We ran HSE06 (partly with r²SCAN force constants) + T-matrix and Boltzmann transport on the Ge_C defect in 4H-silicon carbide (4H polytype, hexagonal (h) C site, charge +1, 1 unpaired electron, no free-carrier scattering, 1e20 defects/cm³, averaged over directions) (remark: the same calculation in r2SCAN missed its lab check on dopants that give free carriers; the defect's scattering is probably a little low; leaves out scattering by the defect's spin or reorientation; rough, as its electronic state depends on the k-points; the force constants are rough) and found that its κ_ph at T = 200 K is 219 W/(m·K), its κ_ph at T = 400 K is 112 W/(m·K) and its κ_ph at T = 600 K is 80.1 W/(m·K).